First-principles data

PBE+U gives orthorhombic RbKFe2F8 in Pmmn a heat of formation of -2.9 eV per atom.
PW91 gives tetragonal InGaSeTe in P4/mbm (remark: doubtful: it includes the strain energy of another functional's geometry) a heat of formation of -0.4 eV per atom.
PET-MAD-S 1.6 (machine-learned potential) predicts that orthorhombic ordered PbSe0.5Te0.5 in Imma has a heat of formation of -0.6 eV per atom.
DFT-PBE predicts that trigonal ordered RuSe1.5Te0.5 in P3m1 (remark: doubtful: it includes the strain energy of another functional's geometry) has a heat of formation of -0.1 eV per atom.
PET-MAD-S 1.6+D3(BJ) (machine-learned potential) gives trigonal GaSc2N3 in P-3m1 a heat of formation of -1.6 eV per atom.
MACE-MPA-0 (machine-learned potential) predicts that orthorhombic ordered TiGa0.25Al0.75 in Pmmm has a heat of formation of -0.4 eV per atom.
DFT-PBEsol predicts that orthorhombic GaAlPSb in Pmm2 has a heat of formation of -0.2 eV per atom.
TPSS gives rhombohedral Ga2Al2Sb3As in R3m (remark: doubtful: it includes the strain energy of another functional's geometry) a heat of formation of -0.2 eV per atom.
WC gives orthorhombic Hf2ZrSiO8 in Cmmm (remark: doubtful: it includes the strain energy of another functional's geometry) a heat of formation of -3.3 eV per atom.
DFT-PBEsol gives orthorhombic W2MoN3 in Imm2 (Imm2 order with 42% unlike pairs) a heat of formation of -0.4 eV per atom.
DFT-r2SCAN predicts that Ge9Si in I-4m2 has a heat of formation of 0.0 eV per atom.
LAK predicts that cubic PtCoSi in F-43m (remark: doubtful: it includes the strain energy of another functional's geometry) has a heat of formation of -0.4 eV per atom.
DFT (LDA) gives cubic NbMo in Pm-3m a heat of formation of -0.1 eV per atom.
DFT-PBE predicts that NbTaMo2 in Fm-3m (remark: doubtful: it includes the strain energy of another functional's geometry) has a heat of formation of -0.1 eV per atom.
PET-OMat-S (machine-learned potential) gives monoclinic Cd3Pb2Se4Te in Cm a heat of formation of -0.5 eV per atom.
DFT-PBEsol gives rhombohedral Li2TaSbO6 in R-3 (remark: doubtful: it includes the strain energy of another functional's geometry) a heat of formation of -2.3 eV per atom.
DFT-r2SCAN gives a nanosheet of ordered Ta0.75Nb0.25Se2 (remark: doubtful: it includes the strain energy of another functional's geometry) a heat of formation of -0.9 eV per atom.
WC gives trigonal CdMg2O3 in P3m1 (remark: doubtful: it includes the strain energy of another functional's geometry) a heat of formation of -2.1 eV per atom.
DFT-PBE gives monoclinic Ni3Al4 in C2/m (remark: doubtful: it includes the strain energy of another functional's geometry) a heat of formation of -0.4 eV per atom.
RPBE predicts that a nanosheet of GeBi2Se2Te2 (remark: doubtful: it includes the strain energy of another functional's geometry) has a heat of formation of -0.2 eV per atom.
In experiments on Ga2O3 (C2/m), the formation enthalpy is -1083.5 kJ/mol (298 K). DFT-PBE predicts that α-Ga2O3 in R-3c (remark: doubtful: it includes the strain energy of another functional's geometry) has a heat of formation of -1.8 eV per atom.
DFT-PBE gives tetragonal FeNiB2 in I-4m2 a heat of formation of -0.3 eV per atom.
DFT (LDA) gives hexagonal B2NAs in P-6m2 a heat of formation of 0.6 eV per atom.
DFT-PBE predicts that hexagonal WMoS2Te2 in P-6m2 (remark: doubtful: it includes the strain energy of another functional's geometry) has a heat of formation of -0.4 eV per atom.
DFT (LDA) gives orthorhombic Al3PAs2 in Imm2 a heat of formation of -0.5 eV per atom.
DFT-r2SCAN gives TaNS in P21/c a heat of formation of -1.0 eV per atom.
PET-MAD-S 1.6 (machine-learned potential) predicts that Ta2S5 in Pbam has a heat of formation of -0.8 eV per atom.
DFT-PBE gives In3BN4 in Cmc21 a heat of formation of 0.1 eV per atom.
DFT-PBEsol predicts that orthorhombic Ti2TaAl5 in Pmm2 has a heat of formation of -0.4 eV per atom.
vdW-DF-C09 predicts that cubic CsPbF3 in Pm-3m (remark: doubtful: it includes the strain energy of another functional's geometry) has a heat of formation of -2.7 eV per atom.
DFT (LDA) predicts that rhombohedral ordered CdS0.5Se0.5 in R-3m (remark: doubtful: it includes the strain energy of another functional's geometry) has a heat of formation of -0.6 eV per atom.
SevenNet-0 (machine-learned potential) predicts that AuHg3O2 in Pmma (remark: doubtful: it includes the strain energy of another functional's geometry) has a heat of formation of -0.1 eV per atom.